DFT results

Within scalar-relativistic ωB97M-V, the isolated neutral Ag–Cs diatomic system (CM-frame energies, classical scattering off the repulsive wall of the lowest electronic state found) (remark: not checked against measurements) is found to have a momentum-transfer cross section (at 100 eV) of 5.48 Å², a momentum-transfer cross section (at 300 eV) of 3.59 Å², a momentum-transfer cross section (at 1000 eV) of 2.06 Å² and a momentum-transfer cross section (at 3000 eV) of 1.11 Å². Within GGA-PBEsol, the band of the rock of NH2 bonded to Al (mixed with the wag of NH2 bonded to Al; rock of NH3 bonded to Al; the highest in wavenumber of 3 such; 5 modes per cell) on AlN(0001), with NH2 on three in four of the top Al atoms and NH3 on the rest (1.0 nm² cell) (remark: the slab has an unscreened polarization field) is found to have a harmonic wavenumber (intensity-weighted mean) of 822 cm-1. The reaction [C4H7O2]* + MoO2Cl2 → Cl* + [C4H7O2]MoO2Cl at a full inhibitor layer of butanoic acid (bound by nPrCOOH + OH* → C4H7O2* + H2O; 3.4 per nm²), less one molecule per cell, on amorphous SiO<sub>2</sub> surface bearing 4.1 OH groups per nm² (simulation cell cross-section 1.45 nm²) was studied in rev-vdW-DF2//r²SCAN+rVV10 (remark: not checked against measurements; one patch of a glass that a learned potential made; the separated products may be too high; the slab has a lower form), where its reaction energy (from the separated reactants to the separated products) equals 0.67 eV. The reaction HfCp(OMe)3 → Hf(C5H5)(OMe)2* + OMe* (HfCp(OMe)3 = (cyclopentadienyl)trimethoxohafnium) on clean Mo(110) surface (A = 1.12 nm², P = 10 Pa) was studied in transition-state theory on optB88-vdW//r²SCAN+rVV10 (remark: r2SCAN+rVV10 missed its lab check on sticking probabilities; the product can fall back, so it assumes a further step that takes 1 s; with estimated vibrations), where its log10 of the net rate per site in s⁻¹, ignoring competing reactions (150 °C) equals 3.1, its log10 of the net rate per site in s⁻¹, ignoring competing reactions (250 °C) equals 2.4, its log10 of the net rate per site in s⁻¹, ignoring competing reactions (350 °C) equals 1.9 and its log10 of the net rate per site in s⁻¹, ignoring competing reactions (450 °C) equals 1.5. The reaction SiH2Cl2(g) → SiH2Cl* + Cl* (dissociative adsorption; SiH2Cl goes to the Ge rest atom and Cl to the Ge adatom) at an adatom and the nearest rest atom (bare Ge and bare Ge) on clean adatom-covered Ge(111)-(2×2) surface (periodic surface cell, 1.66 nm²) was studied in r²SCAN+rVV10 (remark: this method missed its lab check on barriers), where its activation barrier (from the adsorbed state) equals 0.46 eV, its transition-state energy (relative to the separated reactants) equals 0.08 eV, its reverse barrier equals 1.10 eV and its overall barrier (largest rise from any state to a later one) equals 0.46 eV. Within ωB97M-V//ωB97X-D3(BJ), the gas-phase dissociative electron attachment e⁻ + SnMe(NMe2) → Sn(NMe2) + CH3⁻ (remark: not checked against measurements) is found to have a thermochemical threshold energy at 0 K of 2.41 eV. Within rev-vdW-DF2, the AlH<sub>2</sub>Cl adsorbate on the Al/Ni-terminated NiAl(110) facet (remark: this method missed its lab check) is found to have an adsorption energy (negative if bound) of -1.97 eV and a formation energy (against Al(s), HCl(g) and H2(g)) of -2.16 eV. The reaction Al(hfac)2* + F* → Al vacancy + AlF(hfac)2(g) at a top Al atom (originally bonded to 5 F) on α-AlF3(11-20) (1.39 nm² cell) was studied in RPBE//r²SCAN+rVV10 (remark: not checked against measurements; a state may be metastable), where its desorption energy of the etch product equals 0.81 eV. star-C4 adsorbed on Ru/Si-terminated CsCl-type RuSi(110) (star-C4: three bare carbon atoms around a fourth) was studied in rev-vdW-DF2, where its shortest bond from adsorbate C to surface Si equals 1.86 Å, its shortest bond from adsorbate C to surface Ru equals 2.02 Å and its longest C-C bond length within the adsorbate equals 1.50 Å. The point defect O<sub>C</sub> in 4H-carborundum (substitutional site 2b, coordination number 4 with Si ligands, mean bond length at the site 1.88 Å) was studied in HSE (remark: a further charge may be stable), where its highest stable charge equals 2 e and its lowest stable charge equals 0.00 e. Within r²SCAN+rVV10, the reaction MoO2Cl2 → MoOCl2* + O* at a full inhibitor layer of trimethoxy(propyl)silane (bound by Si(nPr)(OMe)3 → SiC6H15O3* + ½ H2; 1.9 per nm²) on bare Ru(0001) (1.57 nm² cell) (remark: not checked against measurements; the inhibitors move aside, over an unknown barrier) is found to have a reaction energy (from the separated reactants to the adsorbed products) of -2.82 eV. The (V<sub>Si</sub>–P<sub>Si</sub>) defect complex in β-trisilicon tetranitride (charge -3, atom: N with 1 P at 1.50 Å and 1 Si at 1.64 Å, 1.5 Å from the defect) was studied in PBEsol ΔSCF on r²SCAN geometries (remark: such values missed their lab check), where its core-level N 1s binding-energy shift (relative to the same site in the perfect crystal) equals -2.53 eV and its core-level N 1s binding-energy shift (relative to the mean over N's sites in the perfect crystal) equals -2.82 eV. An O atom (bonded to 2 In and 1 Ga at 1.82 to 2.15 Å) in amorphous InGaZnO4 of low density (4.75 g/cm³) (defect-free, quenched sample 2) was studied in HSE06 on r²SCAN geometries (remark: such values missed their lab check; a learned potential made the glass), where its quadrupole coupling C_Q of ¹⁷O equals 5.06 MHz. Within transition-state theory on rev-vdW-DF2//r²SCAN+rVV10 (no better than guessing on published processes), the initial uptake of Mo(C6H6)2 with no inhibitor on bare Pt(111) vs. a-SiO<sub>2</sub> (4.1 OH/nm²) (precursor pressure at the surface 10 Pa) (remark: this method missed its lab check on sticking probabilities; first steps on ideal surfaces, not a film's selectivity; one patch of a glass that a learned potential made; the limits are for a further step that takes 1 s or no time; the slab has a lower form; this approach missed its lab check on selectivity; uptake on Pt(111) may be too high; uptake on SiO2 may be too low) is found to have a lower limit of log10 of the uptake rate on Pt(111) over that on SiO2 (150 °C) of 4.5, a lower limit of log10 of the uptake rate on Pt(111) over that on SiO2 (250 °C) of 4.5, a lower limit of log10 of the uptake rate on Pt(111) over that on SiO2 (350 °C) of 4.4, a upper limit of log10 of the uptake rate on Pt(111) over that on SiO2 (150 °C) of 7.9, a upper limit of log10 of the uptake rate on Pt(111) over that on SiO2 (250 °C) of 9.8 and a upper limit of log10 of the uptake rate on Pt(111) over that on SiO2 (350 °C) of 11.1. N-terminated ε-TaN(10-11) with one Ta atom 0.9 Å below the surface replaced by Si was studied in rev-vdW-DF2, where its height of Si above the clean surface's top atoms equals -1.16 Å, its displacement of Si from the lattice site equals 0.31 Å, its distance from Si to the nearest N equals 1.78 Å, its Bader charge of Si equals 1.97 e and its largest displacement of a host atom equals 0.28 Å. O interstitial in 5:1:3 (In:Ga:Zn) amorphous In-Ga-Zn oxide (at a site where it rests at charge 0 as a peroxide ion, with O bonded to Zn at 2.02 Å, Zn at 2.10 Å, In at 2.23 Å, and O bonded to Zn at 2.00 Å, In at 2.31 Å) was studied in HSE06 (relaxed in HSE06) (remark: a learned potential made the glass; not checked against measurements, and a related check on crystals missed; one site in one model), where its effective correlation energy U equals -0.35 eV.